1. GaInSc$_4$Y$_6$N$_{12}$ (C2/m): PBEsol (remark: doubtful: the cell and its end members may not have kept one structure) ΔH$_{mix}$ relative to Y$_3$Sc$_2$InN$_6$ (P2/m) and Y$_3$Sc$_2$GaN$_6$ (P2/m) 0.578 meV/atom